DFT results

When TaW in P21/m is calculated with LAK, the volume is 17.6 Å3/atom.
We ran TPSS on RbNaMg2Bi2 in P4mm and found that its volume is 34.7 Å3/atom.
When Ca4N2ClI in R-3m (+1.2% biaxial strain in the (11-20) plane) is calculated with PBEsol (remark: without LO-TO splitting), the ω_max(Γ) is 478 cm-1.
When orthorhombic PbSi5C6 in Pmm2 is calculated with r2SCAN, the density is 5.098 g/cc, the mean nearest-neighbour distance is 1.911 Å, the a is 3.169 Å, the lattice parameter b is 9.587 Å, the cell length c is 4.500 Å and the average Pb-site bond length (4 nearest neighbors) is 2.206 Å.